Calculated properties

[r2SCAN] niobium(III) nitride (space group Pm3̄m, No. 221): magnetic moment = 0.00 μB per atom
[r2SCAN+rVV10] Zn₂SrAs₂ (space group P3̄m1, No. 164): crystallographic density Dx = 5.55 g cm⁻³, E_hull (compound itself excluded from the hull) = -91 meV atom⁻¹, cohesive energy (E_coh) = 3.09 eV atom⁻¹
[r2SCAN+rVV10] CdCa₂O₃ (space group Immm, No. 71): bulk modulus = 129 GPa
[RPBE against the same mixture relaxed again] BiLaO (space group P4/nmm, No. 129), compare: mixture: RPBE formation energy with respect to the mixture of competing phases = 30 meV atom⁻¹
[r2SCAN] Hf₄Sc₁₉LaN₂₄ (space group I4/mmm, No. 139): G = 165 GPa, Young's modulus = 395 GPa
[r2SCAN] trilithium tantalate (space group Pnma, No. 62): magnetic moment = 0.00 μB per atom
[PBEsol] Ga₂IrY₃La₃ (space group P6̄2m, No. 189): formation energy per atom = -0.48 eV atom⁻¹
[r2SCAN] NiThGe₂ (space group Cmcm, No. 63): bulk modulus = 126 GPa
[LDA] TaSnGaO₆ (space group P4₂nm, No. 102): theoretical band gap = 2.12 eV
[r2SCAN] dicopper sulfate (space group Fddd, No. 70), (0 0 1) face, on: cation: cation-site CO adsorption energy = -0.68 eV, cation-site H₂O adsorption energy = -0.40 eV, cation-site adsorption energy of CO relative to that of H₂O = -0.27 eV
[r2SCAN] Mn₃N (space group Cmmm, No. 65): formation energy per atom = -0.37 eV atom⁻¹ [experiment: Mn3N (phase not stated): formation enthalpy = -31.2 kcal/mol (298 K)]
[r2SCAN] CrAg₃F₆ (space group P2₁/c, No. 14) (remark: the magnetic order is undecided): magnetic moment = 0.30 μB per atom
[the study of doping limits (r2SCAN+rVV10, against HSE06's band edges)] In₂PdO₄ (space group P2₁/c, No. 14): EF − EV at the p-type doping limit = 0.22 eV, n-type doping limit (E_CBM − EF) = -0.08 eV
[r2SCAN+U] MnAs₄O₇ (space group P1, No. 1): formation energy per atom = -1.49 eV atom⁻¹
[r2SCAN] Li2TaNbO4 (space group P-6m2): theoretical band gap = 1.69 eV
[r2SCAN] Y2Co3Al9 (space group Cmcm), (100) surface, no spin: surface energy = 1.76 J/m2
[r2SCAN+rVV10] ordered Cd₀.₅Zn₀.₅Te (space group P4̄m2, No. 115): G = 18 GPa, Young's modulus = 48 GPa
[r2SCAN] SnFeNb (space group P6̄2m, No. 189), (202̄1) face: surface energy = 1.45 J/m2
[r2SCAN] IrZr₆Te₂ (space group P6̄2m, No. 189), element: Ir: γ (most stable face and termination) = 0.62 J/m2, work function ϕ of the energetically favoured termination of the easiest-to-form crystal face = 4.75 eV, exposed Ir fraction on the most stable surface (top view) = 4 %
[r2SCAN] Mg13Al2O16 (space group R-3m): average volume per atom = 9.4 Å³/atom
[r2SCAN] GaZnCo (space group P4/nmm, No. 129): average volume per atom = 12.7 Å³/atom
[r2SCAN] Ni2RuWRe2O11F (space group Amm2): formation energy per atom = -1.69 eV atom⁻¹
[r2SCAN] Sn₂Ni₂₀VB₆ (space group Fm3̄m, No. 225): maximum atomic magnetic moment μ_max = 0.82 μB, magnetisation μ0M = 0.04 T, magnitude of the spin polarization at the Fermi level = 37 %, energy change from FM to the most stable non-FM ordering = 8 meV per magnetic atom
[r2SCAN] SnAl₅Ga₂Mn₆ (space group P4/nmm, No. 129): average volume per atom = 15.3 Å³/atom
[a learned potential, on slabs that it relaxed and DFT didn't] Zr2V2O (space group Fd-3m): weighted surface energy ⟨γ⟩ from the Wulff construction (slabs optimised with an ML potential, not with DFT) = 2.29 J/m2, surface area share of the dominant form in the equilibrium morphology (slabs relaxed by ML potential, not DFT) = 34 %, equilibrium morphology flatness from MLFF-optimised slabs without DFT re-optimisation = 1, elongation of the equilibrium crystal shape from slabs relaxed with a machine-learned potential rather than DFT = 1, Wulff shape sphericity (MLIP-relaxed slabs, no DFT relaxation) = 0.97
[r2SCAN+rVV10] NaWS3 (space group P-1), (11-1) surface: surface energy = 0.30 J/m2
[r2SCAN] PtRb₂H₄ (space group P4₂/mnm, No. 136), (1 1 2) face: surface energy = 0.23 J/m2
[r2SCAN] Zn₃Ir₃Ni₂ (space group Amm2, No. 38) (remark: the magnetic order is undecided): maximum atomic magnetic moment μ_max = 0.29 μB, magnetisation μ0M = 0.07 T, magnitude of the spin polarization at the Fermi level = 6 %, energy change from FM to the most stable non-FM ordering = 1 meV per magnetic atom
[r2SCAN] Al₃Ag₂C (space group P3̄m1, No. 164): theoretical band gap = 0.00 eV
[r2SCAN] Ga₂Si₂O₇ (space group P2₁/c, No. 14): bulk modulus = 130 GPa
[HSEsol] ordered Mg₀.₂₅Hg₀.₇₅S (space group P4̄3m, No. 215): theoretical band gap = 1.28 eV
[r2SCAN] SmCoGe2 (space group Cmcm), (001) surface, no spin: surface energy = 1.25 J/m2